DFT results

Formula; Space group; Method; Remark; Energy of mixing ΔE_mix (reference states: Ca2Al2O5 and Ca2Co2O5, both in space group Ima2) [meV atom⁻¹]
Ca4AlCo3O10; Cm; HSE; doubtful: it includes the strain energy of another functional's geometry; 7.932